DFT results

We ran r²SCAN, harmonic on InBi$_2$NaO$_6$ (P3) (element: Bi) and found that its one-dimensional root-mean-square displacement of bismuth at 298 K from r2SCAN is 0.075 Å.